[AM05] CdHgZn2Te2Se2 [P2]: energy of mixing from CdHgZn2Se4 and CdHgZn2Te4 in the P-42m structure = 16.95 meV/atom